Simulation summary

With r2SCAN+U, we obtain for La2NiO4 (#138) a percentage lattice strain Δa/a at 1% volume dilatation of 0.41 and a per cent change in c-axis length for a unit-cell volume change of 1 per cent of 0.19. With DFT-r2SCAN, we obtain for BiScS2 (#166) a percentage lattice strain Δa/a at 1% volume dilatation of 0.42 and a per cent change in c-axis length for a unit-cell volume change of 1 per cent of 0.17. Calculations on Ca2NiCoN2 (#47) with DFT-r2SCAN yield a percentage lattice strain Δa/a at 1% volume dilatation of 0.28, a percent change in lattice parameter b per 1% change in volume of 0.21 and a per cent change in c-axis length for a unit-cell volume change of 1 per cent of 0.51. Calculations on Lu3ScO6 (#148) with DFT-r2SCAN yield a percentage lattice strain Δa/a at 1% volume dilatation of 0.31 and a per cent change in c-axis length for a unit-cell volume change of 1 per cent of 0.38. Calculations on TbNiIn2 (#63) with DFT-r2SCAN yield a percentage lattice strain Δa/a at 1% volume dilatation of 0.25, a percent change in lattice parameter b per 1% change in volume of 0.41 and a per cent change in c-axis length for a unit-cell volume change of 1 per cent of 0.33. With DFT-r2SCAN, we obtain for CaPtIn (#62) a percentage lattice strain Δa/a at 1% volume dilatation of 0.45, a percent change in lattice parameter b per 1% change in volume of 0.35 and a per cent change in c-axis length for a unit-cell volume change of 1 per cent of 0.21. Calculations on As2Se3 (#12) with r2SCAN+rVV10 yield a percentage lattice strain Δa/a at 1% volume dilatation of 0.54, a percent change in lattice parameter b per 1% change in volume of 0.06 and a per cent change in c-axis length for a unit-cell volume change of 1 per cent of 0.38. Calculations on SrMo2O5(SeO3)2 (P-1) with r2SCAN+rVV10 yield a percentage lattice strain Δa/a at 1% volume dilatation of 0.51, a percent change in lattice parameter b per 1% change in volume of 0.06 and a per cent change in c-axis length for a unit-cell volume change of 1 per cent of 0.18. With DFT-r2SCAN, we obtain for Sr2TiO4 (#14) a percentage lattice strain Δa/a at 1% volume dilatation of 0.36, a percent change in lattice parameter b per 1% change in volume of 0.29 and a per cent change in c-axis length for a unit-cell volume change of 1 per cent of 0.39. Calculations on AgVO2(SeO3) (#57) with DFT-r2SCAN yield a percentage lattice strain Δa/a at 1% volume dilatation of 0.99, a percent change in lattice parameter b per 1% change in volume of -0.03 and a per cent change in c-axis length for a unit-cell volume change of 1 per cent of 0.03. With DFT-r2SCAN, we obtain for MgIn2SnO6 (#146) a percentage lattice strain Δa/a at 1% volume dilatation of 0.27 and a per cent change in c-axis length for a unit-cell volume change of 1 per cent of 0.46. With DFT-r2SCAN, we obtain for Zr3ZnN (Cmcm) a percentage lattice strain Δa/a at 1% volume dilatation of 0.28, a percent change in lattice parameter b per 1% change in volume of 0.40 and a per cent change in c-axis length for a unit-cell volume change of 1 per cent of 0.32. With DFT-r2SCAN, we obtain for chalcopyrite CdSiAs2 a percentage lattice strain Δa/a at 1% volume dilatation of 0.30 and a per cent change in c-axis length for a unit-cell volume change of 1 per cent of 0.40. With DFT-r2SCAN, we obtain for SrAg5 (P6/mmm) a percentage lattice strain Δa/a at 1% volume dilatation of 0.39 and a per cent change in c-axis length for a unit-cell volume change of 1 per cent of 0.22. With DFT-r2SCAN, we obtain for Zr9Ni2P4 (#127) a percentage lattice strain Δa/a at 1% volume dilatation of 0.33 and a per cent change in c-axis length for a unit-cell volume change of 1 per cent of 0.35. Calculations on Hg2Cd3SeS4 (I-4m2) with r2SCAN+rVV10 yield a percentage lattice strain Δa/a at 1% volume dilatation of 0.33 and a per cent change in c-axis length for a unit-cell volume change of 1 per cent of 0.34. With DFT-r2SCAN, we obtain for M-LiTa3O8 a percentage lattice strain Δa/a at 1% volume dilatation of 0.32, a percent change in lattice parameter b per 1% change in volume of 0.38 and a per cent change in c-axis length for a unit-cell volume change of 1 per cent of 0.30. With DFT-r2SCAN, we obtain for ScCrN2 (#166) a percentage lattice strain Δa/a at 1% volume dilatation of 0.33 and a per cent change in c-axis length for a unit-cell volume change of 1 per cent of 0.34. With DFT-r2SCAN, we obtain for Tb2OSeF2 (#176) a percentage lattice strain Δa/a at 1% volume dilatation of 0.38 and a per cent change in c-axis length for a unit-cell volume change of 1 per cent of 0.23. Calculations on La4Sn2O (#139) with DFT-r2SCAN yield a percentage lattice strain Δa/a at 1% volume dilatation of 0.26 and a per cent change in c-axis length for a unit-cell volume change of 1 per cent of 0.48. Calculations on fresnoite (Ba2TiSi2O8) with DFT-r2SCAN yield a percentage lattice strain Δa/a at 1% volume dilatation of 0.17 and a per cent change in c-axis length for a unit-cell volume change of 1 per cent of 0.65. Calculations on ScPtP (#62) with DFT-r2SCAN yield a percentage lattice strain Δa/a at 1% volume dilatation of 0.69, a percent change in lattice parameter b per 1% change in volume of 0.15 and a per cent change in c-axis length for a unit-cell volume change of 1 per cent of 0.16. Calculations on o-MgB12C2 with DFT-r2SCAN yield a percentage lattice strain Δa/a at 1% volume dilatation of 0.34, a percent change in lattice parameter b per 1% change in volume of 0.36 and a per cent change in c-axis length for a unit-cell volume change of 1 per cent of 0.30. Calculations on In2Ti2O7 (#12) with DFT-r2SCAN yield a percentage lattice strain Δa/a at 1% volume dilatation of 0.15, a percent change in lattice parameter b per 1% change in volume of 0.55 and a per cent change in c-axis length for a unit-cell volume change of 1 per cent of 0.34.